First-principles data

With G₀W₀@r²SCAN, with the vacuum from r²SCAN, we obtain for the (0001) facet of BaSb₂O₆ (barium metaantimonate) (P-31m, trigonal) (remark: about 2.7 eV more on a face of like energy) a quasiparticle ionisation energy (IE) from G_0W_0 of 6.30 eV and an electron affinity χ at the G_0W_0 level of 0.65 eV.
Calculations on Ni₂ZrGe (P6₃/mmc, hexagonal) with r²SCAN yield a ρ of 8.20 g cm⁻³, a signed distance to the hull of all other phases (positive above) of 32 meV atom⁻¹, a cohesion energy of 5.36 eV atom⁻¹ and a density of states at the Fermi level of 0.64 per eV per atom.
With HSE, we obtain for CuSbS₃ (P2₁/c, monoclinic) a computed energy band gap of 1.5 eV.
Calculations on ordered CaSe₀.₅S₀.₅ (P-4m2, tetragonal) with r²SCAN+rVV10 yield a volume of 33 Å³/atom.
Calculations on a (110)-oriented Ta₃MoCo₂ surface (Fmm2, orthorhombic) (spin polarisation off) with r²SCAN yield a work function of 4.4 eV.
Calculations on Lu(SeO₃)F (P-1, triclinic) (spin polarisation off) with r²SCAN yield a ΔE_f of -2.5 eV atom⁻¹.
With r²SCAN+rVV10, we obtain for a (11-20)-oriented ordered MgTe₀.₅Se₀.₅ surface (R3m, rhombohedral) a semilocal EA of 3.36 eV and a semilocal IP of 5.82 eV.
Calculations on Zr₄GaC₂ (Cmcm, orthorhombic) with r²SCAN+rVV10 yield a volume of 16 Å³/atom.
With r²SCAN, we obtain for a (10-14)-oriented MnCo₃Ge₂ surface (P-3m1, trigonal) a work function of 4.6 eV.
With r²SCAN, we obtain for a (102)-oriented Pd₄GaSi surface (Pmc2₁, orthorhombic) a specific surface energy of 1.5 J m⁻².
With HSE, we obtain for K₃Mn₂O₈ (P2₁/m, monoclinic) a computed energy band gap of 1.2 eV.
Calculations on ordered In₀.₅Al₀.₅Sb (P-4m2, tetragonal) with r²SCAN+rVV10 yield a volume of 32 Å³/atom.